Simulation summary

Formula; Symmetry; Method; Cell volume per atom [Å3/atom]
rhombohedral ordered Rb0.5K0.5Cl; R-3m, No. 166; r²SCAN; 33.5
tetragonal AgCrHf; P4/nmm, No. 129; MACE-MPA-0 (machine-learned potential); 17.1